DFT results

Within r2SCAN, BN (F-43m) (in tension along [100], other stresses relaxed) (remark: past the first instability in r2SCAN) is found to have a strain energy (at 27.5% tensile strain) of 914.6 meV/atom, a strain energy (at 30% tensile strain) of 1066.8 meV/atom, a strain energy (at 32.5% tensile strain) of 1226.1 meV/atom, a strain energy (at 35% tensile strain) of 1391.5 meV/atom, a strain energy (at 37.5% tensile strain) of 1561.8 meV/atom and a strain energy (at 40% tensile strain) of 1736.2 meV/atom.

acetic acid adsorbed on amorphous HfO2 with 6.7 OH per nm² (adsorbed as the whole molecule, 0.84 per square nanometre) was studied in r2SCAN+rVV10 (remark: one small patch, and a learned potential made the glass), where its shortest bond from adsorbate O to surface Hf equals 2.34 Å, its shortest hydrogen bond (O-H···O, from the adsorbate's H to the acceptor) equals 1.51 Å, its largest change in O-H bond length on adsorption equals 0.067 Å, its largest change in C-O bond length on adsorption equals -0.052 Å and its largest change in C-H bond length on adsorption equals 0.006 Å.

the monoanion [CoF4(H2O)2]⁻ in water solution (octahedral, S = 0) was studied in B3LYP-D4/C-PCM with 12 explicit outer waters, where its mean bond length from Co to F equals 1.862 Å, its mean bond length from Co to water equals 1.933 Å, its number of hydrogen bonds donated to the outer waters equals 4 and its number of hydrogen bonds accepted from the outer waters equals 9.

Interstitial Si in zinc-blende GaAs (F-43m) (charge +2, no free-carrier scattering) was studied in r2SCAN + T-matrix and Boltzmann transport (remark: this method missed its lab check on dopants that give free carriers; the defect's scattering is probably a little low), where its threshold defect concentration (lowering the lattice thermal conductivity at 300 K by 10%) equals 1.3e+19 cm⁻³ and its threshold defect concentration (lowering the lattice thermal conductivity at 300 K by 50%) equals 2.6e+20 cm⁻³.

One impact of a neutral 25 eV Ar atom on (100)-oriented Si slab with a 2×1 reconstruction and every dimer atom singly terminated by F (incident along the normal, aimed at a point 0.1 Å from the middle of the widest gap between the top atoms, on a line that passes 1.89 Å from Si 1.2 Å below the top and 0.15 Å from Si 2.5 Å below the top, slab at 0 K, at the moment of the greatest force on the projectile) was studied in RPBE on r2SCAN geometries (remark: not checked against measurements; one trajectory, not a mean), where its potential energy (relative to the slab at rest and the projectile far away) equals 14.40 eV.

the elementary step HCOOH* + O* ⟶ HCOO* + OH* on O-precovered Mo(110) at 6.2 O per nm² (surface cell area 1.12 nm²) was studied in RPBE//rev-vdW-DF2 (remark: not checked against measurements; the layer rearranges into a higher form than its reference, and a lower one may exist), where its reaction energy (each species adsorbed separately) equals -0.50 eV.

Phosphorus at the selenium position (PSe) in cristobalite-like GeSe2 (I-42d, no. 122) was studied in HSE06 (remark: the host's gap may be too narrow; not checked against measurements), where its transition level above valence band (+1/0) equals 0.58 eV, its transition level below conduction band (+1/0) equals 1.89 eV, its transition level above valence band (0/-1) equals 1.17 eV and its transition level below conduction band (0/-1) equals 1.31 eV.

The intrinsic stacking fault on (111) in Pt (Fm-3m) (under 3% tensile strain along the plane's normal, counting the work against that constant stress) was studied in PBEsol on r2SCAN geometries (remark: not checked against measurements), where its fault energy equals 249 mJ/m².

Arsenic at the oxygen position (AsO) in α-quartz SiO2 (spin magnetic moments of 0 and 1 μB in charge states +1 and 0, respectively) was studied in r2SCAN (remark: the spin is unsure; a lower state was found; such values missed their lab check), where its relaxation energy (charge +1, from the geometry of charge 0) equals 0.89 eV, its Huang Rhys factor (charge +1, from the geometry of charge 0) equals 31, its effective phonon energy (charge +1, along the +1/0 configuration coordinate) equals 19 meV, its relaxation energy (charge 0, from the geometry of charge +1) equals 1.09 eV, its Huang Rhys factor (charge 0, from the geometry of charge +1) equals 38 and its effective phonon energy (charge 0, along the +1/0 configuration coordinate) equals 22 meV.

Tricarbonyl(trimethylenemethane)ruthenium adsorbed on a full inhibitor layer of acetylacetone (enol) (bound by Hacac → C5H7O2* + H*; 2.6 per nm²), less one molecule per cell, on bare C54-TiSi2(001) (1.57 nm² cell) was studied in transition-state theory on optB88-vdW//r2SCAN+rVV10 (remark: not checked against measurements; the slab has a lower form; with estimated vibrations), where its Arrhenius activation energy of molecular desorption (250 °C) equals 1.56 eV, its log10 of the rate constant of molecular desorption in s⁻¹ (150 °C) equals 0.6, its log10 of the rate constant of molecular desorption in s⁻¹ (250 °C) equals 4.2 and its log10 of the rate constant of molecular desorption in s⁻¹ (350 °C) equals 6.6.

Within PBEsol + Boltzmann transport, Al-terminated θ-CuAl2(101) with a flat, clean surface (surface termination: first layer 1.19 Å above second layer ((Al)), primitive in-plane cell) (remark: the same calculation in r2SCAN missed its lab check on pure metals) is found to have a diffuseness 1 - p of electron scattering (share of drift momentum lost, 0 if specular) of 0.965, an added resistivity times thickness per surface of a thick film (averaged over current directions) of 14.02 μΩ cm nm, an added resistivity times thickness per surface of a thick film (current along [010]) of 15.21 μΩ cm nm, an added resistivity times thickness per surface of a thick film (current along [10-1]) of 12.85 μΩ cm nm, a diffuseness 1 - p of electron scattering (share of drift momentum lost, 0 if specular) (before relaxation) of 1.006 and an added resistivity times thickness per surface of a thick film (if it were fully diffuse) of 14.53 μΩ cm nm.

Within r2SCAN, the asymmetric 43.1° grain boundary (3 -15 5)/(13 -9 3) (Σ37) in CsCl-type NiAl is found to have an excess volume per area of 0.41 Å, a shortest Al-Al distance of 2.59 Å, a shortest Al-Ni distance of 2.30 Å and a shortest Ni-Ni distance of 2.26 Å.

An interstitial iron atom (Fe_i) in GaN (charge state +3, total spin 5/2, approximate point group C3v) was studied in HSE06, where its net spin on all the Fe atoms equals 3.83 electrons, its net spin on all the Ga atoms equals 0.04 electrons and its net spin on all the N atoms equals 1.13 electrons.

The vanadium self-interstitial in VSi2 (P6222, no. 180) (lowest-energy non-dumbbell interstitial found, in an open site) was studied in RPBE + dilute-defect thermodynamics (remark: not checked against measurements), where its effective (Arrhenius) formation energy at 300 °C (stoichiometric crystal) equals 5.33 eV, its effective (Arrhenius) formation energy at 300 °C (0.2 at.% excess Si) equals 7.25 eV and its effective (Arrhenius) formation energy at 300 °C (0.2 at.% excess V) equals 4.05 eV.

Within LAK, BaIn (Cmcm, no. 63) (geometry optimized at the r²SCAN level, axis convention c < a < b) is found to have a product ρλ of resistivity and mean free path (constant mean free path, along a) of 54.8 ×10⁻¹⁶ Ω m², a product ρλ of resistivity and mean free path (constant mean free path, along b) of 66.8 ×10⁻¹⁶ Ω m², a product ρλ of resistivity and mean free path (constant mean free path, along c) of 57.3 ×10⁻¹⁶ Ω m² and a product ρλ of resistivity and mean free path (constant mean free path, from the conductivity's mean over directions) of 59.2 ×10⁻¹⁶ Ω m².

Within LAK, half-Heusler NiZnSb (at the r2SCAN equilibrium geometry) is found to have a product ρλ of resistivity and mean free path (constant mean free path) of 9.89 ×10⁻¹⁶ Ω m².